DFT-r2SCAN predicts that an O atom (bonded to 3 In and 1 Zn; 2.95 Å from the defect) at interstitial H (charge -1; as a hydroxyl; nearest metals Zn at 2.5 Å, Ga at 2.7 Å, Ga at 2.8 Å, Zn at 2.8 Å and In at 2.9 Å) in amorphous InGaZnO4 (cooled at 3 K/ps) (remark: such values missed their lab check; a learned potential made the glass; metals trap two of the electrons, and in HSE06 such forms are almost never as stable as charge +1; the sign means little, as η is near 1) has a ¹⁷O QCC (C_Q) of 1.39 MHz and a η_Q of 1.